Computed values

compound  symmetry  case  method  remark  result
Zr2VS4Se2  P3m1  -  DFT (LDA)  -  near-Fermi-level density of states (DOS, window half-width ≈ 0.2 eV) 0.400 states/eV per atom; spin polarisation near the Fermi level -25.25 %; maximum site-projected spin moment 0.787 μB
Mg₂S₄Si  P3̄m1, #164  -  DFT-HSE06  -  calculated smallest direct gap 3.369 eV; median photon energy hν for optical transitions 8.308 eV
Co2Pb5  R-3m  -  DFT-HSE06  -  ΔHf 0.47 eV atom⁻¹
CuIn₄Ni₂  R3̄m, #166  -  AM05  -  ΔHf 0.04 eV atom⁻¹
CdPbSe₃Sn  Imm2, #44  -  DFT-HSE06  -  calculated smallest direct gap 1.153 eV
PbSn4Se5  C2/m  +2.4% biaxial strain in the (001) plane  SevenNet-l3i5 (machine-learned potential)  -  strain energy 7.587 meV/atom; average in-plane stress (σxx + σyy)/2 (tensile > 0) 1.788 GPa
KLiCrO4  I-4  +2% biaxial strain in the (001) plane  HSE03  -  calculated energy gap 4.29 eV
Ag₂GaLa₄Pb  R3̄m, #166  -  PET-OMat-S (machine-learned potential)  -  Hill-averaged shear modulus GH 15.74 GPa; E_VRH 42.53 GPa; single-crystal elastic constant C11 73.56 GPa; single-crystal elastic constant C12 39.12 GPa; single-crystal elastic constant C13 32.52 GPa; single-crystal elastic constant C33 72.86 GPa
Al₂In₃Sb₅  R3m, #160  -  PET-OMat-S (machine-learned potential)  -  mean atomic volume 33.9 Å^3/atom
GeLi₂PbS₃Se  Cc, #9  -  DFT-r2SCAN  -  ΔHf -0.94 eV atom⁻¹
Ag₂F₈Sb  C2/m, #12  -  r2SCAN+D3(BJ)  -  near-Fermi-level density of states (DOS, window half-width ≈ 0.4 eV) 0.251 states/eV per atom
Ge₂SnTe₃  P2₁/m, #11  -  DFT-HSE06  -  calculated smallest direct gap 0.186 eV
Ca₂SiTe₄  P2/m, #10  -  DFT-PBEsol  -  near-Fermi-level density of states (DOS, window half-width ≈ 0.4 eV) 0.505 states/eV per atom; energy relative to the ordered Cmmm structure 137.0 meV/atom
BPbZr₂  R3̄m, #166  -  MACE-MPA-0 (machine-learned potential)  -  min. optical phonon freq. at Γ (imag. as negative) 43.97 cm-1
AuGaSSe  P3m1, #156  -  r2SCAN+D3(BJ)  -  ΔHf -0.14 eV atom⁻¹
CePt2Zn3  P6/mmm  -  MACE-MPA-0 (machine-learned potential)  -  ΔHf -0.70 eV atom⁻¹
Bi₂ClGaS₄  C2/m, #12  at 1.5 GPa  mBEEF  -  conduction-band effective mass 0.38 m_e
LiKSO4  I-4  on the lattice of LiAgSO4  DFT-PBEsol  -  calculated energy gap 6.00 eV
CdCs₄Ge₂Zn  C2/m, #12  -3% biaxial strain in the (001) plane  DFT-r2SCAN  -  mean atomic volume 39.0 Å^3/atom
AlGaTi₄  Cmmm, #65  on the lattice of V4AlGa  DFT-r2SCAN  -  spectral reflectance at 589 nm 52.08 %; RI at 589 nm 3.457; 589 nm extinction coefficient 2.999; RI at 193 nm 1.355; 193 nm extinction coefficient 1.918
AgCu₅Ni₂  Pmm2, #25  -1% uniaxial strain along [100]  DFT (LDA)  -  near-Fermi-level density of states (DOS, window half-width ≈ 0.2 eV) 0.498 states/eV per atom
Cd₂Pb₄SeTe₅  C2/m, #12  -2% biaxial strain in the (001) plane  DFT-HSE06  -  strain energy 5.193 meV/atom; average in-plane stress (σxx + σyy)/2 (tensile > 0) -1.339 GPa
Lu₂OS₂  P2₁/c, #14  -  DFT-PBEsol  -  ΔHf -2.62 eV atom⁻¹
Sr2V3O8  C2/m  -  MACE-MPA-0 (machine-learned potential)  without LO-TO splitting  highest-frequency Γ mode without LO–TO splitting 665 cm-1